DFT results

Q: What does r2SCAN meta-GGA give for a neutral vacant Ge site in AgGeRhS4 [#74] (28-atom cell) (remark: doubtful: the moment doesn't fit the electron count, so bands are partly filled on this k-mesh)?
A: The net spin moment of the cell is 2.167 μB and the largest spin moment on one atom is 0.419 μB.

Task: estimate the DFT (PBEsol) result for a neutral vacant C site (site 2 of 4) in C4NbTa6V [#156] (48-atom cell) (remark: doubtful: the moment doesn't fit the electron count, so bands are partly filled on this k-mesh).
Answer: net spin moment of the cell 1.464 μB and largest spin moment on one atom 0.249 μB

Task: estimate the TASK result for Li replacing Si (site 1 of 2) in 4H-silicon carbide [#186] (1 in 16) (remark: doubtful: the moment doesn't fit the electron count, so bands are partly filled on this k-mesh).
Answer: net spin moment of the cell 1.812 μB and largest spin moment on one atom 0.158 μB

Task: estimate the DFT (PBEsol) result for a neutral Mg vacancy (next to 10 Mg and 2 Mn) in Mg14MnGa [P-6m2] (48-atom cell) (remark: doubtful).
Answer: net spin moment of the cell 10.93 μB

Q: What does DFT (PBEsol) give for W replacing Al (4-fold site) in rhombohedral aluminum carbide (1 in 28)?
A: The net spin moment of the cell is 1 μB and the largest spin moment on one atom is 0.355 μB.

Task: estimate the r2SCAN+rVV10 result for a neutral vacant Fe site in CaFeOSe [#62] (32-atom cell).
Answer: net spin moment of the cell 4 μB and largest spin moment on one atom 3.593 μB

Q: What does OFR2 give for Ta replacing Zr in K2NiF4-type Ba2O4Zr (1 in 5) (remark: doubtful)?
A: The net spin moment of the cell is 0.107 μB and the largest spin moment on one atom is 0.034 μB.

Q: What does r2SCAN+rVV10 give for vanadium replacing Ge (site 2 of 2) in ordered Sn0.25Ge0.75O2 [#12] (1 in 9)?
A: The net spin moment of the cell is 1 μB and the largest spin moment on one atom is 0.860 μB.

Q: What does DFT (PBEsol) give for As replacing Pt (site 2 of 2) in D022 Pt3V [#139] (1 in 24) (remark: doubtful)?
A: The net spin moment of the cell is 5.369 μB.

Task: estimate the BLYP result for P substituting for Se in SrSe2 [C2/c] (1 in 16).
Answer: net spin moment of the cell 1 μB and largest spin moment on one atom 0.438 μB

Q: What does N12 give for a neutral Ti-on-Al antisite in AlMn2Ti [#225] (32-atom cell) (remark: doubtful)?
A: The net spin moment of the cell is 22.14 μB.

Q: What does r2SCAN+rVV10 give for Zn replacing Mn (next to 4 Co and 4 Mn) in AlCoMn2 [#216] (1 in 16)?
A: The net spin moment of the cell is 59 μB and the largest spin moment on one atom is 3.592 μB.